Within r²SCAN, the dilute limit of Al doping in hexagonal MoRu₇ (P6̄m2) (remark: it replaces Ru; with a chemical potential of -0.02 eV for the replaced atom) is found to have a solution energy referenced to the solute's elemental chemical potential of -0.69 eV. Within r²SCAN, a (010)-oriented surface of orthorhombic Ag₂FeGeSe₄ (Pmn2₁) (top layer Ag₂Se₂, then FeGeSe) is found to have a shift of the outer Se atoms toward the vacuum, relative to the slab midplane of 0.15 Å and a shift of the outer Ag atoms toward the vacuum, relative to the slab midplane of -0.64 Å. Within r²SCAN with HSE06 band edges, Ho on the Mg site (HoMg) in antifluorite Mg₂Sn (Fm3̄m) (in the growth that favours it most) is found to have a formation energy at the VBM for charge state +1 of 0.70 eV and a formation energy at the VBM for charge state 0 of 0.84 eV. Within r²SCAN+rVV10, the (010) surface of C22H24CuN4O4 (P-1) (ending in H (out of C2H) over CH2, 2 C (out of C2H) and H) is found to have a surface energy of 0.12 J/m².